First-principles data

| compound | space group | system | functional | remark | result |
|---|---|---|---|---|---|
| LaRu2As2 | #139 | - | GGA-PBEsol | doubtful: it includes the strain energy of another functional's geometry | formation energy from the elements -0.8 eV/atom |
| YFeO3 | #194 | opposite spins on successive (0001) layers | TPSS | doubtful: it includes the strain energy of another functional's geometry | energy difference E − E(FM start) -3.79 meV per Fe atom |
| Hf6CN5 | #164 | +1% strain along [1-100], no Poisson relaxation | DFT-LDA | - | calculated bandgap energy 0.0 eV |
| AlBN2 | #59 | pressure: 6 GPa | rev-vdW-DF2 | - | atomic volume 9 Å3/atom |
| LaGdO3 | #156 | biaxially strained by +1% in the (0001) plane | MACE-MPA-0 (machine-learned potential) | - | E_strain 2.224 meV/atom; mean in-plane normal stress in the tension-positive convention 2.270 GPa |
| Au4InSn | #146 | - | LAK | - | electronic density of states near the Fermi level (within about 0.2 eV) 0.275 states/eV per atom |
| In3V3N8 | Pm | - | PET-OMAD-S (machine-learned potential) | - | atomic volume 14 Å3/atom |
| In4S | #114 | - | r²SCAN | doubtful: it includes the strain energy of another functional's geometry | formation energy from the elements -0.1 eV/atom |